Computed values

Task: estimate the DFT-r2SCAN result for Sc2GaS (Cmcm).
Answer: bulk modulus 94 GPa